Simulation summary

r2SCAN run on Si, H-Pt pair (Hᵢ–Pt(Si)), Cs geometry, charge q = +1 (remark: the structure may be metastable in r2SCAN; may depend on the cell's size and k-points) finished: hydrogen–platinum bond distance in the defect center = 1.677 Å, net μ_spin = 0 Bohr magnetons